Crystal & Case & Method & Remark & Relaxation volume (charge -2, Fermi level at the valence band top) [Å³] & Relaxation volume (charge -2, Fermi level at the conduction band bottom) [Å³] & Slope of the formation energy with tensile biaxial strain in the (001) plane (charge -2, Fermi level at the valence band top) [meV/%] & Slope of the formation energy with tensile strain under uniaxial stress along [100] (charge -2, Fermi level at the valence band top) [meV/%] \\
\hline
monoclinic HfO₂ & yttrium-for-hafnium substitution complexed with a scandium-for-hafnium substitution, ground-state configuration in each charge state & DD-r2SCAN & the pair may not be bound; not checked against measurements & 9.7 & 7.2 & -201 & -138 \\